Calculated properties

ordered CdTe$_{0.8}$S$_{0.2}$ [Imm2] was studied in r2SCAN+rVV10, where its K$_{0}$ equals 45 GPa. Within DFT-r2SCAN, Pd13B2 [P-1] is found to have a K$_{0}$ of 174 GPa. CrB-type HfAl was studied in DFT-r2SCAN, where its K$_{0}$ equals 124 GPa. Within DFT-r2SCAN, Ba2ZnSi2O7 [C2/c] is found to have a K$_{0}$ of 85 GPa.